Computed values

FeTi2S4 (Fd-3m)
functional: PBEsol
remark: not the ground state
ΔHf: -1.1 eV/atom

rhombohedral Mg2Cd5S6Se (R3m)
functional: PBEsol
ΔHf: -0.8 eV/atom

monoclinic PdRb2SSe (Cm)
functional: r2SCAN
ΔHf: -1.1 eV/atom

Pb5STe4 (Imm2)
functional: LDA
remark: doubtful: it includes the strain energy of another functional's geometry
ΔHf: -0.4 eV/atom

tetragonal PdTa (P4/nmm)
functional: vdW-DF3-opt1
ΔHf: -0.4 eV/atom

tetragonal CuAg2SbTe4 (I-42m)
functional: BEEF-vdW
ΔHf: 0.0 eV/atom

rhombohedral TlGaF6 (R-3)
functional: HSE06
remark: doubtful: it includes the strain energy of another functional's geometry
ΔHf: -2.3 eV/atom

chalcopyrite magnesium silicon arsenide
functional: optB88-vdW
remark: doubtful: it includes the strain energy of another functional's geometry
ΔHf: -0.3 eV/atom

monoclinic In4NP2Sb (Pm)
functional: PET-MAD-S 1.6 (machine-learned potential)
ΔHf: -0.1 eV/atom

orthorhombic CoAl (Pnma)
functional: MACE-MPA-0 (machine-learned potential)
ΔHf: -0.4 eV/atom
expt.: CoAl (CsCl type, Pm-3m): formation enthalpy = -26.4 kcal/mol

monoclinic Zn3Pb2Mg2S7 (Cm)
functional: AM05
remark: doubtful: it includes the strain energy of another functional's geometry
ΔHf: -0.8 eV/atom

trigonal Al2TiLa3O9 (P-3m1)
functional: rMS-RPBEl
remark: doubtful: it includes the strain energy of another functional's geometry
ΔHf: -3.1 eV/atom

Zr4SnC2Se (P-6m2)
functional: SevenNet-l3i5 (machine-learned potential)
ΔHf: -1.0 eV/atom

rhombohedral GaFe3Mg2 (R-3m)
functional: PBEsol
ΔHf: 0.0 eV/atom

rhombohedral HgMgNa2F6 (R3), ordered, space group R3, 50% unlike pairs
functional: PET-MAD-S 1.6 (machine-learned potential)
ΔHf: -2.8 eV/atom

Ag2ZnSiS4 (I-4)
functional: PBEsol
ΔHf: -0.5 eV/atom

orthorhombic Sc4S3 (Cmmm)
functional: PBEsol
ΔHf: -1.8 eV/atom

monoclinic Sn2BaO5 (C2/m)
functional: SOGGA
remark: doubtful: it includes the strain energy of another functional's geometry
ΔHf: -2.0 eV/atom

tetragonal MgBeGe2As4 (I-42m)
functional: optPBE-vdW
ΔHf: -0.2 eV/atom

rhombohedral strontium hexafluorosilicate (SrSiF6) (R-3)
functional: GAM
ΔHf: -3.5 eV/atom

tetragonal chromium arsenide (CrAs) (I41md)
functional: PBEsol
ΔHf: -0.1 eV/atom

Nb5Ga2C3 (R-3m)
functional: PBEsol
ΔHf: -0.6 eV/atom

tetragonal CuMn7N2 (P4/mmm)
functional: r2SCAN
remark: doubtful
ΔHf: -0.3 eV/atom

trigonal GeSiC (P-3m1)
functional: optB88-vdW
remark: doubtful: it includes the strain energy of another functional's geometry
ΔHf: 0.1 eV/atom